{"formula": "tetragonal ordered GaP0.6As0.4", "sg": "I-4m2", "xc": "r²SCAN", "lowest optical phonon frequency at Γ (imaginary shown as negative) [cm⁻¹]": 68.69, "mean κ_lat (T = 300 K) [W/(m K)]": 37.74, "in-plane (⊥ c) lattice thermal conductivity at 300 K [W/(m K)]": 43.08, "lattice thermal conductivity (κ_xx + κ_yy + κ_zz)/3 at 300 K with one isotope per element [W/(m K)]": 38.81}
{"formula": "Pt2Pd2Cd", "sg": "Immm", "xc": "GGA-PBEsol", "lowest optical phonon frequency at Γ (imaginary shown as negative) [cm⁻¹]": 66.99}